Simulation summary

At the PBEsol level, WMoO6 [P4cc] (remark: doubtful) shows a mh* (harmonic average over directions) of 1.806 m_0.
According to PBE, SrAl2ZrO6 [R32] (under 16 GPa pressure) (remark: doubtful) has a mh* (harmonic average over directions) of 1.091 m_0.
According to rev-vdW-DF2, YGe2SbTe5 [P3m1] (at 1 GPa) has a mh* (harmonic average over directions) of 0.134 m_0.
At the r²SCAN level, Sc5AlN6 [R3] (fixed Ga5AlN6 cell) (remark: doubtful) shows a mh* (harmonic average over directions) of 4.318 m_0.